Simulation summary

Compound & Symmetry & Case & Method & Result \\
\hline
orthorhombic MgFeCrO$_4$(110) slab & Imma, #74 & a half-occupied layer of Mg termination above 2 O, from the bulk band edges & r2SCAN+U & conduction band minimum below the vacuum level 3.29 eV \\
HfZrO4 & Pc & interstitial O, an ordered alloy & DFT-r2SCAN & (0/-2) transition level above the valence band 1.47 eV \\
orthorhombic indium(III) selenide & Imm2, #44 & antisite selenium on the indium sublattice (Se$_{\mathrm{In}}$), at the defect's most favorable μ limit & r2SCAN+rVV10 with HSE06 band edges & formation energy (charge +1, Fermi level at VBM) 1.36 eV; formation energy (charge 0, Fermi level at VBM) 1.52 eV; formation energy (charge -1, Fermi level at VBM) 2.00 eV \\
orthorhombic MnRhSe$_2$ & Pmm2, #25 & - & r2SCAN+rVV10 & closest Mn–Se contact distance 2.45 Å; closest Rh–Se contact distance 2.45 Å \\
orthorhombic CsLuCdTe$_3$(021) slab & Cmcm, #63 & a half-occupied layer of Lu termination above Te & r2SCAN+rVV10 & Δz of surface Lu (positive away from the slab center) -0.68 Å \\
Magnéli phase tetravanadium heptoxide(214) slab & - & a half-occupied layer of O termination above a half-occupied layer of O and V$_4$O$_3$ & DFT-r2SCAN & surface energy γ 1.23 J m-2 \\
α-silicon nitride & P31c, #159 & neutral vacancy on the nitrogen sublattice (V$_{\mathrm{N}}$), 6c site (0.0, 0.69, 0.04), under N-rich conditions & DFT-r2SCAN & unrelaxed formation energy E$_f$ 6.44 eV; change in total magnetization 1 Bohr magnetons \\
orthorhombic strontium yttrium oxide & Pnma, #62 & substitutional magnesium on the yttrium site (Mg$_{\mathrm{Y}}$), on the 4c site with fractional coordinates (0.08, 0.25, 0.39) & r2SCAN with HSE06 band edges & emission FWHM at 300 K for electron capture in charge state 0 0.65 eV \\